Simulation summary

The reaction Ni* + 2 HCl(g) + PMe3(g) → Ni vacancy holding 2 H + NiCl2(PMe3)(g) at a top Ni atom (originally bonded to 5 O) on bare NiO(100) (1.38 nm² cell) was studied in ωB97M-V//r2SCAN+rVV10 (remark: not checked against measurements; a structure isn't fully relaxed; another spin state is close in energy), where its energy of the overall reaction per atom removed equals -0.48 eV.
Within RPBE//r2SCAN+rVV10, the reaction Ga* + 3 F* + HNMe2(g) → Ga vacancy + GaF2(NMe2)(g) + HF(g) at a top Ga atom (originally bonded to 6 F) on GaF3 (01-12) facet at its site of sixfold coordination (2.01 nm² surface cell) (remark: r2SCAN+rVV10 missed its lab check on which materials etch) is found to have an energy of the overall reaction per atom removed of 2.38 eV.
The reaction Pb* + 2 F* + 2 H2(g) → Pb vacancy + PbH2(g) + 2 HF(g) at a top Pb atom (originally bonded to 7 F) on (111) face of β-PbF2 (1.35 nm² surface cell) was studied in HSE06-D3(BJ)//r2SCAN+rVV10 (remark: r2SCAN+rVV10 missed its lab check on which materials etch; may include a rearrangement of the surface; the vacancy's form may be peculiar to r2SCAN+rVV10), where its energy of the overall reaction per atom removed equals 4.98 eV.
The reaction Sc* + 3 F* + PEt3(g) → Sc vacancy + ScF3(PEt3)(g) at a top Sc atom (originally bonded to 5 F) on five-coordinate site of ScF3(100) (1.62 nm² surface cell) was studied in RPBE//r2SCAN+rVV10 (remark: not checked against measurements; includes a rearrangement of the surface; the vacancy's form may be peculiar to r2SCAN+rVV10), where its energy of the overall reaction per atom removed equals 3.52 eV.
Within HSE06-D3(BJ)//r2SCAN+rVV10, the reaction Mn* + 2 Cl* + HNMe2(g) → Mn vacancy + MnCl(NMe2)(g) + HCl(g) at a top Mn atom (originally bonded to 5 Cl) on MnCl2(10-14) surface (1.58 nm² surface cell) (remark: r2SCAN+rVV10 missed its lab check on which materials etch) is found to have an energy of the overall reaction per atom removed of 4.38 eV.
The etch reaction LaCl3(s) + 2 HCOOH(g) → LaCl(HCOO)2(g) + 2 HCl(g) of crystalline LaCl3 (P63/m) was studied in RPBE//r2SCAN+rVV10 (remark: only r2SCAN+rVV10 has a lab check's verdict), where its energy of the overall reaction per atom removed equals 1.37 eV.
The reaction Hf* + 4 F* + 3 Hdmae(g) → Hf vacancy + HfF(dmae)3(g) + 3 HF(g) (dmae = 2-dimethylaminoethoxide) at a top Hf atom (originally bonded to 6 F) on HfF4(100) surface (1.52 nm² surface cell) was studied in RPBE//r2SCAN+rVV10 (remark: r2SCAN+rVV10 missed its lab check on which materials etch), where its energy of the overall reaction per atom removed equals 2.42 eV.
The reaction Co* + 2 HCl(g) + 2 NH3(g) → Co vacancy holding 2 H + CoCl2(NH3)2(g) at a top Co atom (originally bonded to 5 O) on clean (100) surface of CoO (1.42 nm² surface cell) was studied in RPBE//r2SCAN+rVV10 (remark: not checked against measurements; a structure isn't fully relaxed; another spin state is close in energy), where its energy of the overall reaction per atom removed equals -2.28 eV.
Within RPBE//r2SCAN+rVV10, the etch reaction YF3(s) + 2 CH3OH(g) → YF(OCH3)2(g) + 2 HF(g) of crystalline YF3 (Pnma) (remark: only r2SCAN+rVV10 has a lab check's verdict) is found to have an energy of the overall reaction per atom removed of 3.83 eV.
The reaction Ca* + 2 F* + SiH4(g) → Ca vacancy + CaHF(g) + SiH3F(g) at a top Ca atom (originally bonded to 7 F) on CaF2(111) surface (1.52 nm² surface cell) was studied in rev-vdW-DF2//r2SCAN+rVV10 (remark: r2SCAN+rVV10 missed its lab check on which materials etch), where its energy of the overall reaction per atom removed equals 7.05 eV.
Within RPBE//r2SCAN+rVV10, the reaction Ni* + Hhfac(g) → Ni(hfac)(g) + 0.5 H2(g) at the added Ni atom (originally bonded to 3 Ni) on Ni(111) with an adatom (1.30 nm² surface cell) (remark: not checked against measurements) is found to have an energy of the overall reaction per atom removed of 0.93 eV.
The etch reaction CuCl2(s) + 2 HNMe2(g) → Cu(NMe2)2(g) + 2 HCl(g) of crystalline CuCl2 (C2/m) was studied in HSE06-D3(BJ)//r2SCAN+rVV10 (remark: only r2SCAN+rVV10 has a lab check's verdict), where its energy of the overall reaction per atom removed equals 3.39 eV.
Within rev-vdW-DF2//r2SCAN+rVV10, the reaction Hf* + 4 F* + 2 H2O(g) → Hf vacancy + HfF2(OH)2(g) + 2 HF(g) at a top Hf atom (originally bonded to 6 F; already out on the surface, 6.3 Å from its lattice site) on fluorinated monoclinic HfO2(-111), with 18.3 F per nm² (in a rebuilt form of the surface, 1.31 nm² cell) (remark: r2SCAN+rVV10 missed its lab check on which materials etch; the surface has many rebuilt forms, and lower ones may exist; the surface is metastable, as it has a lower form) is found to have an energy of the overall reaction per atom removed of 3.02 eV.
Within HSE06-D3(BJ)//r2SCAN+rVV10, the reaction Cr* + 3 F* + 2 Sn(acac)2(g) → Cr vacancy + CrF(acac)2(g) + 2 SnF(acac)(g) at a top Cr atom (originally bonded to 5 F) on five-coordinate site of CrF3(01-12) (1.27 nm² surface cell) (remark: r2SCAN+rVV10 missed its lab check on which materials etch; includes a rearrangement of the surface) is found to have an energy of the overall reaction per atom removed of 3.91 eV.
Within HSE06-D3(BJ)//r2SCAN+rVV10, the reaction Mg* + 2 F* + PEt3(g) → Mg vacancy + MgF2(PEt3)(g) at a top Mg atom (originally bonded to 5 F) on MgF2(110) surface (1.58 nm² surface cell) (remark: not checked against measurements) is found to have an energy of the overall reaction per atom removed of 4.69 eV.
The reaction Zr* + 4 F* + 4 HBr(g) → Zr vacancy + ZrBr4(g) + 4 HF(g) at a top Zr atom (originally bonded to 6 F) on (-111) face of β-ZrF4 (1.80 nm² surface cell) was studied in RPBE//r2SCAN+rVV10 (remark: r2SCAN+rVV10 missed its lab check on which materials etch), where its energy of the overall reaction per atom removed equals 1.46 eV.
Within rev-vdW-DF2//r2SCAN+rVV10, the reaction Al* + 3 F* + 2 NH3(g) → Al vacancy + AlF(NH2)2(g) + 2 HF(g) at a top Al atom (originally bonded to 6 F) on α-AlF3(01-12) at the hexacoordinated surface site (1.92 nm² surface cell) (remark: r2SCAN+rVV10 missed its lab check on which materials etch) is found to have an energy of the overall reaction per atom removed of 6.64 eV.
Within HSE06-D3(BJ)//r2SCAN+rVV10, the reaction Sn* + 4 F* + 2 THF(g) → Sn vacancy + SnF4(THF)2(g) at a top Sn atom (originally bonded to 6 F) on SnF4(001) (1.65 nm² cell) (remark: not checked against measurements) is found to have an energy of the overall reaction per atom removed of 2.19 eV.
Within r2SCAN+rVV10, the reaction Hf* + 4 Cl* + 3 Hdmae(g) → Hf vacancy + HfCl(dmae)3(g) + 3 HCl(g) (dmae = 2-dimethylaminoethoxide) at a top Hf atom (originally bonded to 4 O and 3 Cl) on Cl-covered monoclinic HfO2(-111), 9.2 Cl atoms/nm² (1.31 nm² surface cell) (remark: this method missed its lab check on which materials etch; includes the strain of a crowded layer; may include a rearrangement of the surface) is found to have an energy of the overall reaction per atom removed of 0.89 eV.
Within RPBE//r2SCAN+rVV10, the reaction Ti* + 4 F* + 4 HNMe2(g) → Ti vacancy + Ti(NMe2)4(g) + 4 HF(g) at a top Ti atom (originally bonded to 4 O and 2 F) on anatase TiO2(101) fluorinated to 10.3 F per nm² (1.16 nm² surface cell) (remark: r2SCAN+rVV10 missed its lab check on which materials etch) is found to have an energy of the overall reaction per atom removed of 5.82 eV.
Within HSE06-D3(BJ)//r2SCAN+rVV10, the etch reaction CuO(s) + 2 HCl(g) + PMe3(g) → CuCl2(PMe3)(g) + H2O(g) of bulk CuO (P21/c) (remark: only r2SCAN+rVV10 has a lab check's verdict; r2SCAN+rVV10 distorts this crystal's cell) is found to have an energy of the overall reaction per atom removed of -1.36 eV.
The etch reaction 1/2 Sc2O3(s) + 3 Hhfac(g) → Sc(hfac)3(g) + 1.5 H2O(g) of bulk Sc2O3 (Ia-3) was studied in ωB97M-V//r2SCAN+rVV10 (remark: only r2SCAN+rVV10 has a lab check's verdict; the last uptake includes an O atom's return to its site), where its energy of the overall reaction per atom removed equals -0.57 eV.
The etch reaction BaF2(s) + PMe3(g) → BaF2(PMe3)(g) of crystalline BaF2 (Fm-3m) was studied in ωB97M-V//r2SCAN+rVV10 (remark: only r2SCAN+rVV10 has a lab check's verdict), where its energy of the overall reaction per atom removed equals 3.54 eV.
The etch reaction FeF3(s) + 3 HCl(g) → FeCl3(g) + 3 HF(g) of bulk FeF3 (R-3c) was studied in r2SCAN+rVV10, where its energy of the overall reaction per atom removed equals 1.98 eV.